1. ZrN (zirconium nitride), slab cut parallel to the (10-10) plane, approximately 8 Å thick, with Mo on the outermost Zr sites: PBEsol ⟨d_NN⟩ 2.176 Å, out-of-plane distance between the outermost atoms 6.436 Å, nearest-neighbour distance from a substitution site to the rest of the slab 2.108 Å
2. OsO2 [P42/mnm], (001) surface, 9.6 Å film: PBEsol ⟨d_NN⟩ 1.910 Å, z_max − z_min of the slab's atomic positions 7.724 Å, smallest interatomic separation 1.836 Å
3. ScInO3 [R-3], (10-11) surface, 13.2 Å film: LDA ⟨d_NN⟩ 2.018 Å, z_max − z_min of the slab's atomic positions 12.56 Å, smallest interatomic separation 1.925 Å
4. CeHfN2 (cerium hafnium nitride) [P4/mmm], (110) facet, 9.5 Å thin film: PBEsol ⟨d_NN⟩ 2.266 Å, z_max − z_min of the slab's atomic positions 7.384 Å, smallest interatomic separation 2.083 Å
5. δ′-NbN [P63/mmc], (10-10) surface, 5.1 Å film: PBEsol ⟨d_NN⟩ 2.116 Å, z_max − z_min of the slab's atomic positions 3.785 Å, smallest interatomic separation 2.101 Å
6. RuNiAgAl2 intermetallic [I4mm], (110) facet, 8.4 Å thin film: PBEsol ⟨d_NN⟩ 2.478 Å, z_max − z_min of the slab's atomic positions 6.453 Å, smallest interatomic separation 2.315 Å
7. C40 HfSn2(0001) surface, 12.6 Å thin film: PBEsol ⟨d_NN⟩ 2.952 Å, z_max − z_min of the slab's atomic positions 10.37 Å, smallest interatomic separation 2.872 Å
8. SnCdTe2 (tin cadmium telluride) [R-3m], (11-20) facet, 6.5 Å thin film: PBEsol ⟨d_NN⟩ 2.908 Å, z_max − z_min of the slab's atomic positions 4.483 Å, smallest interatomic separation 2.849 Å
9. CaCl2 (calcium chloride), slab cut parallel to the (111) plane, approximately 8 Å thick, with Br on the outermost Cl sites: PBEsol ⟨d_NN⟩ 2.896 Å, out-of-plane distance between the outermost atoms 6.412 Å, nearest-neighbour distance from a substitution site to the rest of the slab 3.009 Å
10. LaB6 (lanthanum boride) [Pm-3m], (111) facet, 9.5 Å thin film: PBEsol ⟨d_NN⟩ 1.828 Å, z_max − z_min of the slab's atomic positions 7.865 Å, smallest interatomic separation 1.615 Å
11. TiNbCu2 intermetallic [P4mm], (110) facet, 4.4 Å thin film: r2SCAN ⟨d_NN⟩ 2.549 Å, z_max − z_min of the slab's atomic positions 2.622 Å, smallest interatomic separation 2.515 Å
12. MgCdTe2 (magnesium cadmium telluride) [P3m1], (11-20) facet, 9.1 Å thin film: PBEsol ⟨d_NN⟩ 2.751 Å, z_max − z_min of the slab's atomic positions 7.335 Å, smallest interatomic separation 2.724 Å
13. CdMgCl4 (cadmium magnesium chloride) [C2/m], isolated sheet, layer number N = 1: PBE+D3(BJ) ⟨d_NN⟩ 2.546 Å, out-of-plane distance between the outermost atoms 2.882 Å, unit-cell edge length a 3.728 Å, unit-cell edge length b 6.504 Å
14. MnSn2 intermetallic [I4/mcm], (101) facet, 4.1 Å thin film: PBEsol ⟨d_NN⟩ 2.629 Å, z_max − z_min of the slab's atomic positions 2.770 Å, smallest interatomic separation 2.564 Å
15. PbSn4Se5 [I4/mmm], (110) surface, 9.0 Å film: r2SCAN ⟨d_NN⟩ 2.930 Å, z_max − z_min of the slab's atomic positions 6.019 Å, smallest interatomic separation 2.897 Å
16. TiS (titanium sulfide), slab cut parallel to the (11-20) plane, approximately 11 Å thick, with O on the outermost S sites: PBEsol ⟨d_NN⟩ 2.284 Å, out-of-plane distance between the outermost atoms 9.025 Å, nearest-neighbour distance from a substitution site to the rest of the slab 1.971 Å